Computed values

With r²SCAN, we obtain for MgCd2S3 (P63mc) (-2% biaxial strain in the (10-10) plane) a calculated smallest direct gap of 2.126 eV.